Calculated properties

## gas-phase reaction Ir(CH2CHCH2)(CO)3 + CH3OH → Ir(CH3O)(CO)3 + CH3CHCH2
ωB97M-V//ωB97X-D3(BJ) results
κ_Eck at 100 °C for the highest-lying TS: 2.8
κ_Eck at 200 °C for the highest-lying TS: 1.9
κ_Eck at 300 °C for the highest-lying TS: 1.5
κ_Eck at 400 °C for the highest-lying TS: 1.4

## gas-phase reaction Al(CH3)2Cl + HCOOH → Al(HCOO)(CH3)2 + HCl
ωB97M-V//ωB97X-D3(BJ) results
κ_Eck at 100 °C for the highest-lying TS: 1
κ_Eck at 200 °C for the highest-lying TS: 1
κ_Eck at 300 °C for the highest-lying TS: 1
κ_Eck at 400 °C for the highest-lying TS: 1